DFT results

formula  space group  functional  remark  result
La2IrZn  P21/m  r²SCAN  elastically unstable  stiffness matrix element C11 75.1 GPa; stiffness matrix element C12 60.5 GPa; stiffness matrix element C13 51.6 GPa; stiffness matrix element C22 87.4 GPa; stiffness matrix element C23 66.0 GPa; stiffness matrix element C33 71.2 GPa
ZrIrCuIn  F-43m  r²SCAN  -  stiffness matrix element C11 197 GPa; stiffness matrix element C12 152 GPa; stiffness matrix element C44 72.4 GPa
Sr2Au3Al  Pmm2  r²SCAN  -  stiffness matrix element C44 14.2 GPa; stiffness matrix element C55 21.1 GPa; stiffness matrix element C66 23.7 GPa
Ag2CdGeTe4  I-42m  r²SCAN+rVV10  -  stiffness matrix element C11 57.1 GPa; stiffness matrix element C12 40.5 GPa; stiffness matrix element C13 40.6 GPa; stiffness matrix element C33 56.7 GPa; stiffness matrix element C44 18.1 GPa; stiffness matrix element C66 19.5 GPa
VCr5Ir6  Immm  r²SCAN  -  stiffness matrix element C11 337 GPa; stiffness matrix element C12 197 GPa; stiffness matrix element C13 162 GPa; stiffness matrix element C22 356 GPa; stiffness matrix element C23 191 GPa; stiffness matrix element C33 364 GPa
Y5Bi4Sb  Immm  r²SCAN+rVV10  -  stiffness matrix element C44 25.7 GPa; stiffness matrix element C55 65.4 GPa; stiffness matrix element C66 25.8 GPa
BaCa2MoN4  Pbca  r²SCAN  -  stiffness matrix element C11 143 GPa; stiffness matrix element C12 30.1 GPa; stiffness matrix element C13 41.4 GPa; stiffness matrix element C22 131 GPa; stiffness matrix element C23 49.7 GPa; stiffness matrix element C33 151 GPa
Y5Ru2Zn  I4/mcm  r²SCAN  -  stiffness matrix element C11 90.6 GPa; stiffness matrix element C12 52.8 GPa; stiffness matrix element C13 51.1 GPa; stiffness matrix element C33 64.1 GPa; stiffness matrix element C44 23.4 GPa; stiffness matrix element C66 29.0 GPa
VPd2Pt3  P21/m  r²SCAN  -  stiffness matrix element C11 354 GPa; stiffness matrix element C12 193 GPa; stiffness matrix element C13 135 GPa; stiffness matrix element C22 308 GPa; stiffness matrix element C23 184 GPa; stiffness matrix element C33 363 GPa
Nb8Mn  I4/mmm  r²SCAN  -  stiffness matrix element C11 235 GPa; stiffness matrix element C12 117 GPa; stiffness matrix element C13 108 GPa; stiffness matrix element C33 218 GPa; stiffness matrix element C44 27.0 GPa; stiffness matrix element C66 26.3 GPa
HfTiPt2  Amm2  r²SCAN  -  stiffness matrix element C44 25.1 GPa; stiffness matrix element C55 88.1 GPa; stiffness matrix element C66 106 GPa
C8H20Br2CoO6  P-1  r²SCAN+rVV10  -  stiffness matrix element C45 1.3 GPa; stiffness matrix element C46 0.7 GPa; stiffness matrix element C56 -1.8 GPa
Ba2LaInTe5  Cmc21  r²SCAN+rVV10  -  stiffness matrix element C11 67.3 GPa; stiffness matrix element C12 18.8 GPa; stiffness matrix element C13 27.3 GPa; stiffness matrix element C22 43.2 GPa; stiffness matrix element C23 21.5 GPa; stiffness matrix element C33 44.6 GPa
Ca5Sn2N6  C2/m  r²SCAN  -  stiffness matrix element C44 28.0 GPa; stiffness matrix element C55 40.5 GPa; stiffness matrix element C66 30.3 GPa; stiffness matrix element C15 13.6 GPa; stiffness matrix element C25 -8.4 GPa; stiffness matrix element C35 11.0 GPa
YVSe2S2  P-1  r²SCAN+rVV10  -  stiffness matrix element C11 61.7 GPa; stiffness matrix element C12 11.8 GPa; stiffness matrix element C13 9.7 GPa; stiffness matrix element C22 45.9 GPa; stiffness matrix element C23 8.6 GPa; stiffness matrix element C33 30.6 GPa
RbNa2Mn3(P2O7)2Cl  C2/c  r²SCAN+U  -  stiffness matrix element C11 107 GPa; stiffness matrix element C12 37.3 GPa; stiffness matrix element C13 50.5 GPa; stiffness matrix element C22 118 GPa; stiffness matrix element C23 35.5 GPa; stiffness matrix element C33 107 GPa
Zn3Ga8  Pm-3m  r²SCAN  -  stiffness matrix element C11 101 GPa; stiffness matrix element C12 47.3 GPa; stiffness matrix element C44 29.3 GPa
Sc2AgAl9  P4/mmm  r²SCAN  -  stiffness matrix element C11 175 GPa; stiffness matrix element C12 53.1 GPa; stiffness matrix element C13 56.1 GPa; stiffness matrix element C33 159 GPa; stiffness matrix element C44 39.5 GPa; stiffness matrix element C66 60.0 GPa
BaBi4O6Br2  I4/mmm  r²SCAN+rVV10  -  stiffness matrix element C11 118 GPa; stiffness matrix element C12 71.5 GPa; stiffness matrix element C13 24.7 GPa; stiffness matrix element C33 39.8 GPa; stiffness matrix element C44 24.3 GPa; stiffness matrix element C66 61.2 GPa
Mg2TeS  P3m1  r²SCAN+rVV10  -  stiffness matrix element C11 69.8 GPa; stiffness matrix element C12 37.3 GPa; stiffness matrix element C13 32.2 GPa; stiffness matrix element C33 73.3 GPa; stiffness matrix element C44 13.6 GPa; stiffness matrix element C14 -1.8 GPa
ScMg4  R-3m  r²SCAN  elastically unstable  stiffness matrix element C11 69.3 GPa; stiffness matrix element C12 36.4 GPa; stiffness matrix element C13 15.2 GPa; stiffness matrix element C33 97.5 GPa; stiffness matrix element C44 10.0 GPa; stiffness matrix element C14 -13.4 GPa
HfZrZn4  Immm  r²SCAN  -  stiffness matrix element C44 83.8 GPa; stiffness matrix element C55 86.9 GPa; stiffness matrix element C66 88.8 GPa
Ta2NbC3  Immm  r²SCAN  -  stiffness matrix element C11 619 GPa; stiffness matrix element C12 135 GPa; stiffness matrix element C13 237 GPa; stiffness matrix element C22 728 GPa; stiffness matrix element C23 133 GPa; stiffness matrix element C33 618 GPa
Hf3ZrAs2P2  P3m1  r²SCAN  -  stiffness matrix element C11 217 GPa; stiffness matrix element C12 94.0 GPa; stiffness matrix element C13 102 GPa; stiffness matrix element C33 253 GPa; stiffness matrix element C44 130 GPa; stiffness matrix element C14 0.2 GPa
Bi3CuS5  C2/m  r²SCAN  -  stiffness matrix element C44 6.6 GPa; stiffness matrix element C55 21.2 GPa; stiffness matrix element C66 23.6 GPa; stiffness matrix element C15 7.8 GPa; stiffness matrix element C25 6.0 GPa; stiffness matrix element C35 16.1 GPa
LaPd2Ga  R-3m  r²SCAN  -  stiffness matrix element C11 154 GPa; stiffness matrix element C12 75.9 GPa; stiffness matrix element C13 67.5 GPa; stiffness matrix element C33 110 GPa; stiffness matrix element C44 22.0 GPa; stiffness matrix element C14 -2.4 GPa
C14H9LaN2O10  P-1  r²SCAN+rVV10  -  stiffness matrix element C44 33.4 GPa; stiffness matrix element C55 21.6 GPa; stiffness matrix element C66 12.6 GPa; stiffness matrix element C14 -5.5 GPa; stiffness matrix element C15 -9.1 GPa; stiffness matrix element C16 5.9 GPa
ZnInGaTe2S2  P1  r²SCAN+rVV10  -  stiffness matrix element C24 -11.8 GPa; stiffness matrix element C25 -0.4 GPa; stiffness matrix element C26 0.0 GPa; stiffness matrix element C34 -9.8 GPa; stiffness matrix element C35 0.0 GPa; stiffness matrix element C36 0.1 GPa
ScHf2Zr7  Immm  r²SCAN  -  stiffness matrix element C44 27.1 GPa; stiffness matrix element C55 39.6 GPa; stiffness matrix element C66 52.1 GPa
Sr2TiGeO6  Fm-3m  r²SCAN  -  stiffness matrix element C11 339 GPa; stiffness matrix element C12 121 GPa; stiffness matrix element C44 140 GPa
Ba4GaSn3  Pmm2  r²SCAN  -  stiffness matrix element C11 57.3 GPa; stiffness matrix element C12 18.7 GPa; stiffness matrix element C13 13.3 GPa; stiffness matrix element C22 56.5 GPa; stiffness matrix element C23 18.2 GPa; stiffness matrix element C33 50.5 GPa
TiV2Cr  Immm  r²SCAN  -  stiffness matrix element C11 159 GPa; stiffness matrix element C12 42.4 GPa; stiffness matrix element C13 73.1 GPa; stiffness matrix element C22 175 GPa; stiffness matrix element C23 99.9 GPa; stiffness matrix element C33 209 GPa